Calculated properties

K3Ag3P2 (R-3m) by DFT-PBEsol (remark: doubtful) → relative permittivity ε_r (electronic contribution, averaged over directions) 8.025, polarization-averaged long-wavelength refractive index 2.833
monoclinic GaYN₂ (P2/m, #10), in the ScGaN₂ lattice by r2SCAN+D3(BJ)-ATM → relative permittivity ε_r (electronic contribution, averaged over directions) 7.948, polarization-averaged long-wavelength refractive index 2.819
orthorhombic Ga₄CaBaO₈ (Imm2, #44), at a pressure of 10 GPa by r2SCAN+D3(BJ)-ATM → relative permittivity ε_r (electronic contribution, averaged over directions) 3.384, polarization-averaged long-wavelength refractive index 1.839
tetragonal K₂Cs₂OI₂ (I4/mmm, #139) by DFT-PBEsol → relative permittivity ε_r (electronic contribution, averaged over directions) 3.150, polarization-averaged long-wavelength refractive index 1.775
orthorhombic In₂Al₂P₃Sb (Pmm2, #25) by DFT (LDA) (remark: doubtful) → relative permittivity ε_r (electronic contribution, averaged over directions) 10.92, polarization-averaged long-wavelength refractive index 3.304
Ba2BO3Br (P-3m1) by DFT-PBEsol → relative permittivity ε_r (electronic contribution, averaged over directions) 3.357, polarization-averaged long-wavelength refractive index 1.832, birefringence Δn (n_e − n_o) -0.045
tetragonal Tl₂FrCl₃ (I4/mmm, #139) by DFT-r2SCAN → relative permittivity ε_r (electronic contribution, averaged over directions) 3.272, polarization-averaged long-wavelength refractive index 1.809, birefringence Δn (n_e − n_o) 0.022
In2GaAl2Sb5 (I-4m2) by DFT-r2SCAN (remark: doubtful) → relative permittivity ε_r (electronic contribution, averaged over directions) 13.00, polarization-averaged long-wavelength refractive index 3.605
LiIrSe2 (P-3m1) by GAM (remark: doubtful) → relative permittivity ε_r (electronic contribution, averaged over directions) 13.70, polarization-averaged long-wavelength refractive index 3.701
CdZn3S4 (P-4m2) by AK13 → relative permittivity ε_r (electronic contribution, averaged over directions) 4.768, polarization-averaged long-wavelength refractive index 2.184, birefringence Δn (n_e − n_o) 0.015
triclinic AlGaCdSTeSe₂ (P1, #1) by r2SCAN+D3(BJ) → relative permittivity ε_r (electronic contribution, averaged over directions) 6.149, polarization-averaged long-wavelength refractive index 2.480
monoclinic GaInSTe₂ (Cc, #9) by DFT-PBEsol (remark: doubtful) → relative permittivity ε_r (electronic contribution, averaged over directions) 8.897, polarization-averaged long-wavelength refractive index 2.983